crystal; system; theory; remark; initial-state O 1s binding energy relative to the average for oxygen in the defect-free film [eV]; initial-state O 1s core-level binding energy shift relative to the same atom in the defect-free structure [eV]
am-InGaZnO4; "O atom (bonded to 2 In and 1 Ga; 3.07 Å from the defect) at an O vacancy (charge 0; the missing O was bonded to 1 In, 1 Ga and 1 Zn; nearest metals In at 1.6 Å, Ga at 1.7 Å, Zn at 2.2 Å, Zn at 3.0 Å and Ga at 3.6 Å)"; r²SCAN; "not checked against measurements; a learned potential made the glass; with the core hole its sign may differ"; 0.31; -0.11